Crystal; Symmetry; Case; Theory; Remark; Result
Ta₂GaC; R3m; -; vdW-DF-cx; doubtful: it includes the strain energy of another functional's geometry; ΔH_f -0.6 eV/atom
Al4NP2As; Cm; -; MACE-MPA-0 (machine-learned potential); -; θ_D from the mean sound velocity 474.2 K
MgHgMo₂N₄; P3̄m1; -; PET-OMat-S (machine-learned potential); -; lowest zone-centre optic mode frequency (negative when imaginary) -26.36 cm-1
Ti6SeO5; P-62m; +2% biaxial strain in the (10-10) plane; CHGNet 0.3.0 (machine-learned potential); -; "strain energy 5.365 meV atom⁻¹; half-trace of the in-plane stress tensor (compression negative) 4.140 GPa"
L12 MnPt3; Pm-3m; +2% biaxial strain in the (111) plane; HSE06; -; calculated bandgap 0.0 eV
SrS₃; Pc; -; r2SCAN; -; "mean clamped-ion dielectric constant 4.886; static refractive index n(0) averaged over directions 2.211"
SrCaY₄Ag₄Au₂; Imm2; -; PBEsol; -; "polycrystalline longitudinal sound velocity 3.634 km s⁻¹; aggregate shear-wave velocity V_S 1.904 km s⁻¹; θ_D from the mean sound velocity 220.7 K"
TiZrTaSe₆; P3m1; (0001)-plane biaxial strain: +0.75%; HSE12; -; calculated bandgap 0.0 eV
InAl3P2SbAs; Amm2; -; LDA; -; "polycrystalline longitudinal sound velocity 5.415 km s⁻¹; aggregate shear-wave velocity V_S 2.965 km s⁻¹; θ_D from the mean sound velocity 343.1 K"
BaCF; C2/m; biaxially strained by +2.4% in the (001) plane, cell otherwise fixed; DD-RSH-CAM; -; calculated lowest direct band-gap energy E_dir 6.864 eV
SrLaPt₂Sb₂; P3̄m1; -; AM05; -; ΔH_f -1.0 eV/atom
Cs2LiIrO6; Fm-3m; -; r2SCAN; -; calculated lowest direct band-gap energy E_dir 0.618 eV